{"compound": "supported Rh cluster of 4 atoms on α-SiO2(101) (cristobalite) with 4.9 single SiOH/nm²", "method": "r2SCAN+rVV10", "remark": "this method missed its lab check; reactions weren't searched for, so a lower one may exist", "energy difference E(surface bonds broken) − E(lowest intact form) [eV]": -0.38}